compound & symmetry & system & method & remark & result \\
\hline
3C-SiC & F-43m & B on Si's site next to C on Si's site, 3C polytype, charge 0, Cs symmetry, local vibrational mode: the 2nd highest of 6, mostly of atoms other than the defect's C and B, in a phonon gap & HSE06 at r²SCAN's lattice & its lab check passed, but had no case like this & harmonic vibrational wavenumber 717 1/cm \\
amorphous In-Ga-Zn oxide (In:Ga:Zn = 10:1:1) & - & In atom (bonded to 6 O; to 5 O without the defect; 2.83 Å from the defect) at an O vacancy holding two H (charge +2; as one H on metal and a hydroxyl; the missing O was bonded to 2 Ga and 1 Zn; nearest metals Ga at 1.8 Å, Zn at 1.9 Å, Ga at 2.8 Å, Ga at 3.2 Å and In at 3.5 Å) & r²SCAN & such values missed their lab check, which had only other elements; a learned potential made the glass & ¹¹⁵In quadrupole coupling C_Q (eQV_zz/h) -330 MHz; asymmetry parameter of the nuclear quadrupole interaction 0.48 \\
sphalerite-type Zn$_{0.67}$Mg$_{0.33}$O with 8.33% Na occupancy of the cation sites and a compensating vacancy fraction of 4.17% on the O sites & - & fully relaxed, single Zn$_{28}$Mg$_{16}$Na$_4$O$_{46}$ SQS & r²SCAN+rVV10 & - & cell volume per cation 24.10 Å^3 \\
a-GaZnO (Ga:Zn = 1:1) & - & O atom (bonded to 2 Ga and 1 Zn; 2.67 Å from the defect) (the higher in coupling of 2 such) at an O vacancy (charge 0; the missing O was bonded to 3 Ga; nearest metals Ga at 1.6 Å, Ga at 1.7 Å, Ga at 2.4 Å, Zn at 3.0 Å and Zn at 3.4 Å) & HSE06 on r²SCAN geometries & such values missed their lab check; a learned potential made the glass & C_Q(¹⁷O) 6.94 MHz \\
rutile TiO2 & P42/mnm & Hf on Ti's site & r²SCAN & this charge state isn't settled & shortest Hf–O bond length, q = +2 1.97 Å; Hf off-site displacement, q = +2 0.10 Å \\
SiF2 adsorbed on Mo/Si-terminated tetragonal MoSi2(110) & - & - & rev-vdW-DF2 & - & ΔZPE of adsorption 0.05 eV; net adsorbate charge (Bader partitioning of the electron density) -0.10 e; adsorption-induced work function change at a coverage of one adsorbate per 1.25 nm² 0.35 eV; highest adsorbate normal-mode frequency (harmonic approximation) 833 1/cm \\
amorphous In-Ga oxide (In:Ga = 1:5) & - & Ga atom (bonded to 4 O; to 5 O without the defect; 1.67 Å from the defect) at an O vacancy (charge +2; the missing O was bonded to 2 In and 2 Ga; nearest metals Ga at 1.7 Å, Ga at 2.2 Å, In at 2.5 Å, In at 2.9 Å and Ga at 3.1 Å) & LAK on r²SCAN geometries & such values missed their lab check; a learned potential made the glass; includes a lasting rearrangement of the glass; the sign means little, as η is near 1 & C_Q(⁷¹Ga) 21.5 MHz \\
Ni3Al & Pm-3m & randomly placed Al vacancies, 2.9 per 100 lattice sites, or 12% of the Al sites, begun with parallel moments & PBEsol & any ferromagnetism of this host is weak, and may not be real & Fermi-level DOS per atom 0.86 states/(eV atom) \\
gaseous Cr(CO)4(PH3) & - & name: tetracarbonyl(phosphine)chromium & r²SCAN-D4//ωB97X-D3(BJ) & not checked against measurements; the double hybrid and the other functionals disagree; a ground state's spin is unsure & adiabatic ionization energy 7.73 eV \\
GaN(10$\bar{1}$0) with NH$_2$ and H coadsorbed on all surface Ga and N sites, respectively (one per site) & - & reaction NH2* + HCOOH → O2CH* + NH3 (surface group's replacement), 0.99 nm² surface cell & r²SCAN+rVV10 & - & slab HOMO energy vs. vacuum before reaction -5.08 eV; slab LUMO energy relative to vacuum before the reaction step -2.52 eV; highest occupied orbital energy E$_{HOMO}$ of the reacted slab (vacuum level at zero, any gaseous product desorbed) -5.48 eV; E$_{LUMO}$ − E$_{vac}$ of the slab after reaction, with any gaseous byproduct removed -2.90 eV \\
gas-phase ligand exchange Rh(hfac)(CO)2 + SiH(CH3)3 → RhH(CO)2 + Si(CH3)3(OC(CF3)(CHC(CF3)(O))) & - & hfac: hexafluoroacetylacetonate & r²SCAN-D4//ωB97X-D3(BJ) & not checked against measurements & ΔH of reaction at 298 K 104.5 kJ/mol \\
a-InZnO (In:Zn = 1:2) & - & In atom (neighbours O at 2.05, 2.11, 2.13, 2.22 and 2.24 Å; nearest metal Zn at 3.06 Å; 4.64 Å from the defect) at an O vacancy with one H 2.7 Å away (charge 0; as H on metal; the missing O was bonded to 1 In and 3 Zn; the metals nearest to the vacant site are Zn at 1.8 Å, Zn at 1.9 Å, Zn at 1.9 Å, In at 2.6 Å and In at 2.9 Å) & r²SCAN & a learned potential made the glass; it may ionize in a larger cell; this form is never the stable one in HSE06 & s contribution to the local spin moment in the PAW sphere 0.004 electrons; on-site p spin magnetisation within the PAW radius 0.000 electrons; d contribution to the atomic spin moment inside the PAW sphere 0.000 electrons \\
Sr$_4$Ti$_3$O$_{10}$ in the Ruddlesden-Popper structure with 2 substitutional Hf on the Ti sublattice per 2-formula-unit cell & - & lowest-energy configuration found, zero stress, SG P21/c, ideal RP-cell axes a ≤ b & r²SCAN+rVV10 & not checked against measurements; the Ruddlesden-Popper cell can't hold tilts that may lower it; its symmetry isn't settled & a-axis length 3.939 Å; cell length b 3.939 Å; c 28.543 Å; V per formula unit 221.38 Å^3; mean interoctahedral B–X–B bond angle 171.2 deg \\
amorphous InGaZnO4 & - & H atom (neighbours Zn at 1.69 Å (which has 3 O), Zn at 1.77 Å (3 O); nearest O at 2.63 and 2.79 Å) at an O vacancy holding one H (charge 0; as H on metal; the missing O was bonded to 1 Ga and 3 Zn; nearest metals Zn at 1.7 Å, Zn at 1.9 Å, Ga at 2.1 Å, Zn at 2.2 Å and In at 3.4 Å) & HSE06 on r²SCAN geometries & a learned potential made the glass; it may ionize in a larger cell; this form is never the stable one in HSE06 & s contribution to the local spin moment in the PAW sphere 0.059 electrons \\
reaction Hf(Cp)* + H* → Hf* + CpH* on Hf/N-terminated HfN(100) & - & - & r²SCAN+rVV10//rev-vdW-DF2 & this method puts whole depositions too far uphill & Δ$_r$E for separately adsorbed species 1.72 eV \\
gaseous Co(OOH)(CO)3 & - & - & ωB97M-V//ωB97X-D3(BJ) & - & ground-state spin multiplicity 3 \\
a shorted capacitor of tetragonal (P4mm) PbZr0.5Ti0.5O3 (001) between Ir-ended IrAl(001) electrodes & - & 17 cation planes thick, ending in PbO, ordered alloy, CsCl-type IrAl strained to fit the film, abrupt single-domain model & RPBE on r²SCAN+rVV10 geometries & the same calculation in HSE06 missed its lab check; the electrode is strained by up to 5.7% & conduction-band offset from the electrode Fermi level (P away from the interface) 1.03 eV; conduction-band offset from the electrode Fermi level (P toward the interface) 1.10 eV; φ$_{Bp}$ at the interface where P points from the electrode into the film 1.45 eV; p-type Schottky barrier with polarisation pointing towards the interface 1.39 eV \\
reaction AlCpI2* → AlCpI* + I* on Al/Cu-terminated η2-CuAl(001) (axes b < c < a) & - & - & harmonic transition-state theory on RPBE//rev-vdW-DF2 & an adsorbate has partly split; the barrier may be too low, as DFT didn't follow the whole path & common logarithm of the rate constant of the back reaction in s⁻¹ per site, at 300 °C and unit coverages 9.9 \\
OH adsorbed on Si-terminated Mo3Si(110) precovered with 17.7 O per nm² & - & 1.35 nm² cell & optB88-vdW//rev-vdW-DF2 & the same calculation in rev-vdW-DF2 missed its lab check on clean surfaces; the surface itself rearranges; the layer rearranges into a lower form than its reference; the layer has a lower arrangement that the search missed; may include a further rebuilding of the surface & reaction energy of formation from gaseous H$_2$O and gaseous H$_2$ -2.63 eV; E$_{ads}$ − E$_{ads}$(clean surface), positive if weaker -1.77 eV \\
orthorhombic nickel monosilicide (NiSi) & Pnma & randomly distributed substitutional Ti on Ni sites, concentration 6% on the nickel sublattice, 3.1 per 100 sites overall & r²SCAN on PBEsol geometries & - & approximate Ni share of the projected DOS at the Fermi level 69 %; approximate Si share of the projected DOS at the Fermi level 17 %; approximate Ti share of the projected DOS at the Fermi level 14 % \\
thermal ALD of Cu on Cu(111) from Cu(hfac)2, then chd & - & doses: 10 Pa for 2 s then 100 Pa for 10 s, with 5 s purges, chd: 1,3-cyclohexadiene, hfac: hexafluoroacetylacetonate & a mean-field microkinetic model on optB88-vdW//rev-vdW-DF2 (worse than guessing on published processes) & this model missed its lab check; the precursor already loosens a ligand as it lands; the model has no sink for the precursor's carbon, so any that stays limits growth; self-limited growth & net Cu deposition per ALD cycle at 100 °C 1.2 atoms/nm²; net Cu deposition per ALD cycle at 200 °C 2.4 atoms/nm² \\
Lu-doped, O-deficient tetragonal HfO$_2$ (P42/nmc) with Lu on 6.25% of cation sites and compensating vacancies on 1.56% of O sites & - & coherent with the (111) plane of the polar phase at 0% biaxial strain, in its own most stable orientation, one SQS supercell (Hf$_{30}$Lu$_2$O$_{63}$) & PBEsol & not checked against measurements & pseudocubic lattice parameter, shortest axis 5.063 Å; b$_{pc}$ (a$_{pc}$ ≤ b$_{pc}$ ≤ c$_{pc}$) 5.070 Å; long-axis lattice parameter of the pseudocubic cell 5.155 Å \\
ordered Hf$_{0.5}$Zr$_{0.5}$O$_2$ & Pc & complex of an O vacancy defect and Mg at the Hf position, polar orthorhombic phase, Hf and Zr in alternate (001) planes, charge +1, spin 1/2, on the O site with 2 Hf and 1 Zr at a mean 2.11 Å, about C1 symmetry, nucleus: Mg with 6 O at 2.06 to 2.31 Å, part of the defect, 2.21 Å from the atom with the most spin & HSE06 & this charge is never the stable one & e²qQ/h for ²⁵Mg -9.44 MHz; nuclear quadrupole coupling asymmetry η 0.53; spin density integrated over the atom's Voronoi cell -0.003 electrons; atomic s spin population ρ$_s$ (PAW sphere) -0.001 electrons; spin-up minus spin-down p occupation in the atom's PAW sphere -0.001 electrons \\
decomposition of chemisorbed or physisorbed CH$_3$CH(CH$_3$)O to surface-bound CH$_3$CHCH$_3$ and O on N/Ti-terminated TiN(100) & - & - & harmonic transition-state theory on RPBE//rev-vdW-DF2 & - & log₁₀ of the forward rate constant k$_f$ (s⁻¹) at 200 °C -1.4; log₁₀ of the forward rate constant k$_f$ (s⁻¹) at 300 °C 1.4; log₁₀ of the forward rate constant k$_f$ (s⁻¹) at 400 °C 3.4; common logarithm of the rate constant of the back reaction in s⁻¹ per site, at 300 °C and unit coverages 3.7 \\